DFT results

Compound  Space group  System  Functional  Remark  Hall carrier density at 295 K from the absolute value of the average Hall coefficient [×10²² cm⁻³]  Ratio of Hall mobility to mean free path (in nm) at 295 K [cm2/V·s]
SrCu₂Ge₂  I4/mmm  r2SCAN structure  r²SCAN + Boltzmann transport with a constant mean free path  this method missed its lab check; the bands' parts of the mean Hall coefficient nearly cancel, so unequal scattering could change even its sign  9.90  0.485